Relaxed structures from a DFT study of Li on Al's site next to interstitial H in AlN (P63mc)

They can include metastable forms, forms that only their symmetry keeps from distorting, and reference structures, such as a clean host or a free molecule. Many lattices were held, and may come from another functional. Learned potentials proposed many of the starting structures, and made any amorphous part.

A supercell with the defect (79 Al, 1 H, 1 Li and 80 N atoms, charge +1, net moment 2 μB), relaxed in HSE06:
161
Lattice="-12.4285 0 0 6.2142 -5.3817 9.9579 -1.5536 13.4542 0" pbc="T T T"
Al -12.493 1.83 0.019
Al -9.26 1.837 0.029
Al -6.201 1.802 -0.001
Al -3.113 1.791 0
Al -10.879 4.49 0
Al -7.757 4.497 0.003
Al -4.66 4.487 0.005
Al -1.566 4.494 0.001
Al -9.318 7.161 0.001
Al -6.211 7.179 0.006
Al -3.11 7.176 0.006
Al -10.875 9.795 0.014
Al -7.762 9.861 0.002
Al -4.656 9.868 0.001
Al -9.259 12.593 0.028
Al -6.2 12.562 0.001
H -12.608 12.453 1.03
N -7.771 -0.894 1.905
N -4.665 -0.894 1.898
N -1.552 -0.898 1.904
N -9.321 1.792 1.905
N -6.219 1.79 1.897
N -3.107 1.789 1.899
N -0.001 1.791 1.9
N -10.877 4.481 1.897
N -7.77 4.485 1.902
N -4.662 4.483 1.908
N -1.552 4.481 1.898
N -9.322 7.172 1.9
N -6.215 7.175 1.911
N -3.109 7.169 1.91
N 0 7.176 1.897
N -10.879 9.867 1.896
N -7.77 9.867 1.905
N -4.664 9.867 1.907
N -1.553 9.868 1.903
N -10.88 -0.899 2.028
Al -10.879 0.936 2.522
Al -7.765 0.901 2.507
Al -4.661 0.899 2.491
Al -1.559 0.891 2.497
Al -9.324 3.598 2.496
Al -6.216 3.585 2.486
Al -3.104 3.584 2.485
Al -0.002 3.594 2.495
Al -10.879 6.277 2.487
Al -7.768 6.279 2.493
Al -4.663 6.277 2.495
Al -1.551 6.276 2.485
Al -9.321 8.963 2.486
Al -6.214 8.968 2.494
Al -3.106 8.967 2.478
Al -0.009 8.966 2.494
Al -10.845 11.638 2.519
Al -1.601 11.633 2.536
Al -7.761 11.662 2.492
Al -4.665 11.666 2.483
N -9.324 -1.793 4.401
N -6.22 -1.784 4.385
N -3.109 -1.784 4.384
N -0.006 -1.796 4.417
N -7.773 0.899 4.397
N -4.662 0.899 4.39
N -1.551 0.897 4.393
N 1.553 0.898 4.402
N -9.326 3.585 4.388
N -6.219 3.581 4.382
N -3.101 3.582 4.383
N 0.002 3.585 4.391
N -7.769 6.279 4.399
N -4.664 6.278 4.412
N -1.547 6.274 4.383
N 1.552 6.275 4.384
N -9.331 8.971 4.38
N -6.218 8.969 4.411
N -3.102 8.973 4.38
N -0.001 8.969 4.392
Al -3.091 7.18 4.95
Al -4.648 9.878 4.95
Al -7.771 -0.892 4.989
Al -4.663 -0.893 4.976
Al -1.558 -0.892 4.989
Al 1.55 -0.897 4.999
Al -9.323 1.797 4.993
Al -6.215 1.791 4.982
Al -3.106 1.79 4.978
Al -0.003 1.796 4.991
Al -7.771 4.476 4.972
Al -4.66 4.462 4.951
Al -1.551 4.481 4.976
Al 1.553 4.484 4.984
Al -9.331 7.176 4.97
Al -6.223 7.17 4.98
Al 0.004 7.172 4.976
Al -7.787 9.877 4.953
Al -1.552 9.862 4.988
Al 1.548 9.863 4.987
N -6.237 -3.573 6.851
N -3.089 -3.573 6.853
N 0.002 -3.588 6.885
N 3.104 -3.586 6.883
N -7.775 -0.894 6.883
N -4.663 -0.9 6.878
N -1.552 -0.893 6.885
N 1.553 -0.896 6.89
N -6.216 1.788 6.88
N -3.105 1.786 6.878
N 0.001 1.795 6.887
N 3.104 1.792 6.887
N -7.77 4.468 6.864
N -4.657 4.455 6.851
N -1.553 4.483 6.879
N 1.555 4.485 6.883
N -9.334 7.182 6.861
N -6.213 7.176 6.936
N -3.086 7.183 6.852
N 0.003 7.176 6.877
Al -4.619 6.247 7.332
Al -6.219 9.021 7.33
Al -6.222 -1.782 7.46
Al -3.104 -1.781 7.461
Al 0.001 -1.792 7.471
Al 3.104 -1.793 7.475
Al -7.772 0.9 7.472
Al -4.662 0.897 7.467
Al -1.55 0.899 7.472
Al 1.552 0.899 7.479
Al -6.22 3.58 7.462
Al -3.099 3.574 7.46
Al 0.003 3.589 7.473
Al 3.105 3.584 7.479
Al -7.823 6.246 7.467
Al -1.541 6.276 7.458
Al 1.552 6.279 7.472
Al -3.101 8.973 7.456
Al 0.001 8.968 7.468
Al 3.099 8.967 7.464
Li -6.187 7.195 9.097
N -4.657 -4.237 9.263
N -4.449 6.162 9.262
N -7.814 6.251 9.332
N -1.551 -4.48 9.364
N 1.551 -4.485 9.368
N 4.656 -4.486 9.365
N -6.222 -1.78 9.362
N -3.103 -1.779 9.364
N 0 -1.792 9.373
N 3.104 -1.795 9.375
N -4.662 0.898 9.368
N -1.549 0.9 9.372
N 1.552 0.896 9.378
N 4.656 0.898 9.371
N -6.217 3.585 9.363
N -3.097 3.574 9.365
N 0.002 3.59 9.374
N 3.106 3.58 9.379
N -1.546 6.276 9.364
N 1.549 6.281 9.372
Al -6.221 1.79 9.955
Al 4.66 4.511 9.951
Al 3.133 7.162 9.952

A supercell with the defect (79 Al, 1 H, 1 Li and 80 N atoms, charge +1), relaxed in HSE06:
161
Lattice="-12.4285 0 0 6.2142 -5.3817 9.9579 -1.5536 13.4542 0" pbc="T T T"
Al -12.493 1.83 0.016
Al -9.259 1.837 0.026
Al -7.756 4.496 0.001
Al -4.66 4.486 0.003
Al -9.318 7.161 -0.001
Al -6.21 7.179 0.004
Al -3.11 7.175 0.004
Al -10.876 9.794 0.012
Al -7.762 9.861 0
Al -9.258 12.592 0.026
Al -6.199 12.561 -0.001
H -12.62 12.439 1.029
N -7.772 -0.894 1.902
N -4.665 -0.895 1.896
N -1.552 -0.899 1.902
N -9.321 1.791 1.902
N -6.219 1.789 1.895
N -3.107 1.789 1.897
N -0.001 1.79 1.897
N -10.877 4.48 1.894
N -7.77 4.484 1.899
N -4.661 4.482 1.906
N -1.552 4.48 1.896
N -9.322 7.171 1.898
N -6.215 7.175 1.909
N -3.109 7.168 1.908
N 0 7.176 1.895
N -10.879 9.866 1.894
N -7.77 9.867 1.903
N -4.664 9.866 1.906
N -1.553 9.868 1.902
N -10.882 -0.902 2.024
Al -10.879 0.934 2.518
Al -7.764 0.901 2.505
Al -4.661 0.898 2.489
Al -1.559 0.89 2.494
Al -9.323 3.597 2.494
Al -6.216 3.584 2.484
Al -3.104 3.583 2.483
Al -0.002 3.593 2.493
Al -10.878 6.276 2.485
Al -7.768 6.278 2.491
Al -4.663 6.276 2.493
Al -1.551 6.275 2.483
Al -9.321 8.962 2.484
Al -6.214 8.968 2.491
Al -3.106 8.966 2.476
Al -0.009 8.966 2.492
Al -10.845 11.638 2.517
Al -1.602 11.632 2.537
Al -7.762 11.661 2.489
Al -4.665 11.665 2.481
N -9.324 -1.794 4.398
N -6.22 -1.785 4.383
N -3.109 -1.785 4.382
N -0.006 -1.797 4.416
N -7.772 0.898 4.395
N -4.662 0.899 4.388
N -1.551 0.897 4.391
N 1.553 0.897 4.399
N -9.326 3.585 4.386
N -6.219 3.581 4.38
N -3.1 3.582 4.381
N 0.002 3.584 4.389
N -7.768 6.278 4.396
N -4.664 6.277 4.41
N -1.547 6.273 4.382
N 1.552 6.274 4.382
N -9.331 8.97 4.378
N -6.218 8.969 4.409
N -3.102 8.972 4.378
N -0.001 8.969 4.39
Al -4.66 4.461 4.95
Al -3.091 7.179 4.948
Al -4.647 9.877 4.948
Al -7.771 -0.893 4.986
Al -4.663 -0.894 4.974
Al -1.559 -0.892 4.987
Al 1.55 -0.897 4.997
Al -9.323 1.796 4.99
Al -6.215 1.791 4.98
Al -3.106 1.79 4.976
Al -0.003 1.795 4.989
Al -7.771 4.475 4.971
Al -1.551 4.481 4.974
Al 1.553 4.484 4.982
Al -9.331 7.175 4.968
Al -6.223 7.17 4.978
Al 0.004 7.172 4.974
Al -7.787 9.877 4.951
Al -1.551 9.861 4.987
Al 1.549 9.863 4.985
N -6.236 -3.573 6.85
N -4.657 4.455 6.849
N -3.088 -3.573 6.851
N 0.002 -3.589 6.884
N 3.104 -3.587 6.88
N -7.774 -0.894 6.881
N -4.663 -0.9 6.875
N -1.552 -0.894 6.884
N 1.553 -0.896 6.888
N -6.216 1.788 6.878
N -3.105 1.786 6.876
N 0.001 1.794 6.884
N 3.104 1.792 6.884
N -7.77 4.468 6.862
N -1.553 4.482 6.877
N 1.556 4.484 6.881
N -9.333 7.181 6.86
N -6.213 7.176 6.934
N -3.086 7.183 6.851
N 0.003 7.175 6.875
Al -4.619 6.248 7.33
Al -6.218 9.02 7.328
Al -6.222 -1.782 7.458
Al -3.104 -1.781 7.458
Al 0.001 -1.792 7.469
Al 3.104 -1.794 7.473
Al -7.772 0.899 7.47
Al -4.661 0.896 7.465
Al -1.55 0.899 7.47
Al 1.553 0.898 7.477
Al -6.22 3.58 7.46
Al -3.099 3.574 7.458
Al 0.004 3.588 7.471
Al 3.105 3.583 7.477
Al -7.822 6.246 7.467
Al -1.541 6.275 7.456
Al 1.553 6.278 7.47
Al -3.101 8.972 7.454
Al 0.002 8.967 7.466
Al 3.099 8.967 7.462
Li -6.189 7.196 9.101
N -4.656 -4.236 9.261
N -4.448 6.162 9.26
N -7.811 6.252 9.331
N -1.551 -4.481 9.362
N 1.551 -4.486 9.366
N 4.656 -4.486 9.363
N -6.221 -1.78 9.359
N -3.103 -1.779 9.362
N 0 -1.792 9.371
N 3.104 -1.796 9.373
N -4.662 0.897 9.366
N -1.549 0.9 9.37
N 1.552 0.896 9.376
N 4.656 0.898 9.369
N -6.217 3.584 9.361
N -3.097 3.574 9.363
N 0.002 3.589 9.372
N 3.107 3.58 9.377
N -1.545 6.276 9.362
N 1.55 6.281 9.37
Al 4.66 4.512 9.949
Al 0.014 -3.58 9.955
Al 3.102 -3.592 9.956
Al -4.665 -0.892 9.956
Al 4.648 -0.888 9.957
Al -6.221 1.789 9.953
Al 1.559 4.486 9.957
Al 3.135 7.161 9.95
